Computed values

Task: estimate the r2SCAN+rVV10 result for wurtzite AlN with Mg on 4.17% of the cation sites and O on 4.17% of the anion sites (stress-free, one quasi-random Al46Mg2N46O2 cell, single domain) (remark: this method missed its lab check).
Answer: piezoelectric tensor component d33 5.6 pm/V, piezoelectric tensor component d31 -2.3 pm/V, piezoelectric tensor component d15 -2.7 pm/V and effective thin-film piezoelectric constant d33,f, clamped in plane, along c 4.27 pm/V

Task: estimate the BEEF-vdW on rev-vdW-DF2 geometries result for an ordered monolayer of the sulfonic acid C10H5F17O3S (R-SO3H → RSO3* + H*, R = 1H,1H,2H,2H-perfluorodecyl, H* on a surface anion) on uncoated Cu2O(111) substrate (2-molecule cell, 2.15 molecules/nm²) (remark: not checked against measurements; a non-stoichiometric surface may be more stable; includes a rearrangement of the surface).
Answer: reaction energy per molecule relative to the uncoated surface and gas-phase molecules (negative = favorable) -2.59 eV

Task: estimate the optB88-vdW//rev-vdW-DF2 result for NH3(ad) + I(ad) → NH2(ad) + HI(ad) on RhSi(011) (MnP prototype, Si termination, b < a < c) (remark: the same calculation in rev-vdW-DF2 missed its lab check).
Answer: activation barrier from reactants adsorbed at infinite separation 1.33 eV

Task: estimate the HSE06 on r2SCAN+rVV10 geometries result for a Pca2_1 ZrO2 (110) slab in vacuum (8 cation layers) (polar along c, each face carrying 3 NH in place of 3 O per 37 Å²) (remark: not checked against measurements).
Answer: surface energy (mean of both faces, relative to the crystal and free NH3 and H2O at 0 K) 2.83 J/m^2, relative energy (references: monoclinic P21/c bulk, free NH3 and free H2O, 0 K) 883.5 meV per cation, bulk energy of the parent phase with respect to monoclinic P21/c bulk 62.7 meV per cation and energy of reaction of the bare film with NH3 to release H2O, per O replaced by NH (exothermic if negative) 1.006 eV

Task: estimate the r2SCAN with HSE06 band edges result for a bismuth dopant on a zinc site in ZnInGaO4 (indium gallium zinc oxide) (R3m).
Answer: zero-phonon energy for electron capture at a centre of charge +2 1.93 eV, Franck–Condon shift for electron capture at charge +2 0.70 eV, average phonon energy for electron capture in charge state +2 65 meV, HR factor S, lower limit (e⁻ capture, charge state +2) 10.7, classical energy barrier to non-radiative electron capture by the defect in charge state +2 0.54 eV and PL FWHM (300 K, electron capture, initial charge +2) 0.55 eV

Task: estimate the scalar-relativistic r2SCAN result for an isolated pair of neutral Ca and Ru atoms (lowest electronic state found, spin-unrestricted).
Answer: total spin squared ⟨S²⟩ at an interatomic distance of 0.6 Å 0.00, total spin squared ⟨S²⟩ at an interatomic distance of 0.7 Å 0.00, total spin squared ⟨S²⟩ at an interatomic distance of 0.8 Å 0.00, total spin squared ⟨S²⟩ at an interatomic distance of 0.9 Å 0.00, total spin squared ⟨S²⟩ at an interatomic distance of 1 Å 0.00 and total spin squared ⟨S²⟩ at an interatomic distance of 1.1 Å 0.00

Q: What does r2SCAN give for an yttrium dopant on a nickel site in MnP-type nickel monosilicide (remark: not checked against measurements)?
A: The minimum principal component of the elastic dipole tensor (positive = expansive) is 13.4 eV, the middle principal value of the elastic dipole tensor Pij (positive = expands the crystal) is 24.0 eV and the highest principal component of the elastic dipole tensor, P_max (positive for expansion of the host) is 35.9 eV.

Q: What does PBEsol on HSE06 geometries give for the silicon vacancy neighboring a fluorine dopant on a carbon site in 4H-silicon carbide (4H polytype, charge 0, spin 1/2, on the hexagonal site of C and the quasi-cubic site of Si, about C1 symmetry, nucleus: Si with 4 C at 1.83 to 1.90 Å, 1.83 Å from the atom with the most spin, the 3rd highest in isotropic coupling's size of 3 such)?
A: The site spin magnetisation (Voronoi-cell integration) is 0.016 electrons.

Task: estimate the detailed balance with unit sticking on optB88-vdW//rev-vdW-DF2 result for SiHF3 adsorbed on Ni-terminated δ-Ni2Si(100) (axes b < a < c) (remark: the same calculation in rev-vdW-DF2 missed its lab check on binding energies; some starts fell apart, so it may be short-lived).
Answer: log10 of the thermal desorption rate constant k_des in s⁻¹ at 200 °C 6.1, log10 of the thermal desorption rate constant k_des in s⁻¹ at 300 °C 7.9 and log10 of the thermal desorption rate constant k_des in s⁻¹ at 400 °C 9.0

Q: What does HSE06-D3(BJ)//r2SCAN+rVV10 give for the reaction O-H* + AlCl3 → O-AlCl2* + HCl (first ligand exchange) on amorphous HfO2 surface with an OH density of 6.7 nm⁻² (A = 1.19 nm² per surface cell) (remark: r2SCAN+rVV10 missed its lab check on barriers; a higher saddle may lie on the way; a more strongly bound state lies off this path; one patch of a glass that a learned potential made)?
A: The activation barrier from the adsorbed state is 0.86 eV and the max(Ej − Ei) over all states i and later states j of the reaction path, including the desorbed state is 1.09 eV.

Task: estimate the HSE06 result for an O vacancy in amorphous In-Ga-Zn oxide (In:Ga:Zn = 1:3:2) (mean over 4 sites with 3 Ga around the O site, Fermi level at the conduction band minimum, against ½O2) (remark: a learned potential made the glass; not checked against measurements).
Answer: formation energy at charge +2 3.91 eV and formation energy at charge 0 4.00 eV

Q: What does transition-state theory on rev-vdW-DF2//r2SCAN+rVV10 give for MoOF4 adsorbed on a full inhibitor layer of aniline (bound by aniline → C6H6N* + ½ H2; 2.6 per nm²), less one molecule per cell, on bare molybdenum(110) (A = 1.54 nm² per cell) (remark: not checked against measurements; with estimated vibrations)?
A: The Arrhenius desorption activation energy of the intact molecule at 400 °C is 4.13 eV, the log10 of the molecular desorption rate constant in s⁻¹ at 250 °C is -22.7, the log10 of the molecular desorption rate constant in s⁻¹ at 400 °C is -13.8 and the log10 of the molecular desorption rate constant in s⁻¹ at 550 °C is -8.1.